Simulation summary

AlN (aluminum nitride), (10-10) slab, d_slab = 16.3 Å | BLYP (remark: doubtful: it includes the strain energy of another functional's geometry) | γ_surf 2.21 J/m^2
ScSbSe2Te (space group R3m), sheet, 1 layer | HSE06 hybrid DFT (remark: doubtful) | ionization energy 5.96 eV
PtCu2 (space group I4/mmm), (001) surface, 19.6 Å film | DFT (PBE) | density of states within about 0.2 eV of the Fermi energy 0.396 states/eV per atom
LiPtSc2 (space group Fm-3m, no. 225) | DFT (PBE) | unit-cell parameter a 6.605 Å | ρ_calc 6.730 g cm⁻³ | average nearest-neighbour interatomic distance 2.860 Å | separation of the closest pair of atoms 2.860 Å
Co (cobalt), thin (111)-oriented layer, about 8 Å thick, with nickel in place of the outermost cobalt | PBE+rVV10L | calculated energy gap 0.00 eV
thallium indium disulfide-III (space group P6_3/mmc, no. 194) | DFT-LDA | calculated energy gap 0.00 eV [lab value: TlInS2 (C2/c): band gap = 2.2 eV (indirect)]
LaIrP (space group I41md) | DFT (PBEsol) | density of states within about 0.2 eV of the Fermi energy 0.621 states/eV per atom
zinc-blende TiC (space group F-43m), (110) surface, 6.7 Å film | r2SCAN meta-GGA | CBM depth below vacuum 3.33 eV
zinc-blende ZnS (space group F-43m) | HSE06@PBE | calculated largest spacing between adjacent energy levels near the Fermi level 3.399 eV | calculated energy separation between the highest filled and lowest empty states 3.399 eV [lab value: band gap = 3.6 eV (β, 0 K)]
cooperite (platinum monosulfide), (101) slab, d_slab = 18.3 Å | DFT (PBEsol) (remark: doubtful: it includes the strain energy of another functional's geometry) | γ_surf 0.94 J/m^2
TaN (space group P-62m), (10-10) surface, 12.1 Å film | revPBE (remark: doubtful: it includes the strain energy of another functional's geometry) | γ_surf 2.52 J/m^2
Ba2O6PbTi (space group Fm-3m, no. 225), substitutional Rb on the Ba site, 1 in every 6 substituted | DFT (PBEsol) | unit-cell parameter a 8.263 Å | mean dopant-site bond length (CN = 12) 2.970 Å | relative change in volume per atom 0.248 %
zinc blende BiTl, (110) slab, d_slab = 9.7 Å | r2SCAN meta-GGA (remark: doubtful: the cells may differ in a second way, such as a distortion that only some of them made, so their differences needn't come from the stated change) | γ_surf 0.22 J/m^2
InGaAsBi (space group R3m) | DFT (PBE) | unit-cell parameter a 4.458 Å | lattice parameter c 21.83 Å
matlockite-type FIPb, freestanding sheet, number of layers: 2 | HSE06@PBE | ionization energy 6.93 eV
SSeTe2Zn4 (space group Cm, no. 8) | PET-OMat-S (machine-learned potential) | mean atomic volume 25.7 Å3/atom
AgTi2 (space group I4/mmm, no. 139), (110) slab, d_slab = 4.0 Å | DFT-LDA | average nearest-neighbour interatomic distance 2.642 Å | distance between the top and bottom atomic planes of the slab 1.892 Å | separation of the closest pair of atoms 2.604 Å
2H-tin(IV) sulfide (space group P-3m1, no. 164), freestanding sheet, 1-layer-thick film | PBEsol+D3(BJ) | energy of cleavage 0.51 J/m^2
BiIn2Sb (space group P4mm, no. 99) | PET-OMat-S (machine-learned potential) (remark: doubtful: it includes the strain energy of another functional's geometry) | formation energy per atom 0.04 eV atom⁻¹
wurtzite InP (space group P63mc), (11-20) surface, 8.3 Å film | DFT (PBE) | CBM depth below vacuum 3.88 eV [lab value: InP (cubic, F-43m): electron affinity = 4.4 eV]
Cu4S4Ti (space group I-42m, no. 121), (001) slab, d_slab = 21.4 Å | DFT (PBEsol) (remark: doubtful: it includes the strain energy of another functional's geometry) | γ_surf 0.30 J/m^2
AlCoFe2 (space group P4/mmm, no. 123), (110) slab, d_slab = 3.8 Å | DFT (PBE) | magnetic moment 1.63 Bohr magnetons per atom
BiGeSbTe4 (space group R3m, no. 160), freestanding sheet, number of layers: 2 | r2SCAN meta-GGA (remark: doubtful) | CBM depth below vacuum 4.23 eV
MgCd3O4 (space group P-43m), neutral Cd interstitial, 32-atom cell, from the pure elements | DFT (PBE) (remark: doubtful: it includes the strain energy of another functional's geometry) | formation energy 2.73 eV